Formula  Space group  lab value  Theory  Result
NiSe  R-3m, No. 166  NiSe (phase not stated): density 7.2 g/cm³ (300 K), cohesive energy 728 kJ/mol (heats of formation)  r2SCAN+rVV10  density 6.91 g/cm³; energy above competing phases 142 meV/atom; cohesive energy 4.02 eV/atom; states at Fermi level 0.52 per eV per atom
Hf₂N₂S  Immm, No. 71  -  DFT (r2SCAN)  density 8.36 g/cm³; energy above competing phases 44 meV/atom; cohesive energy 7.00 eV/atom